Calculated properties

- Co_i in amorphous MgSiO3, charge +2, mean over cells' lowest sites: DFT-r2SCAN (remark: this method missed its lab check; a learned potential made the glass) first-neighbour distance of the Co atom 1.97 Å
- NH2NH adsorbed on Rh(211) precovered with 2.8 CH2CHCH2 per nm², 1.07 nm² cell: rev-vdW-DF2 (remark: the layer rearranges into a higher form than its reference, and a lower one may exist) minimum bond length from adsorbed-species nitrogen to surface rhodium 2.08 Å, N–H bond length in the adsorbate 1.03 Å, d(N–N) in the adsorbate 1.46 Å
- amorphous Ta2O5 with 4.7 OH per nm², N atom (in C6H16HfN2; bonded to 2 C and Hf; one of 2 alike) of the adsorbed product of the step O-H* + O-Hf(NEtMe)3* → (O)2Hf(NEtMe)2* + HNEtMe (earlier: Hf(NEtMe)4 binds at O-H and loses NEtMe as HNEtMe), coverage 0.79 per nm²: HSE06 ΔSCF on r2SCAN+rVV10 geometries (remark: not checked against measurements; one small patch, and a learned potential made the glass; the surface is metastable, as it has a lower form; the product may have lower forms) nitrogen 1s core-level shift (CLS) from the N site with 2 C and one Hf as nearest neighbours in an isolated Hf(NEtMe)4 molecule -0.35 eV
- cubic Mo (molybdenum) (Im-3m), complex of an interstitial C atom and a substitutional S_Mo defect, 108-site supercell: DFT-r2SCAN C–S distance in the lowest-energy configuration found 1.77 Å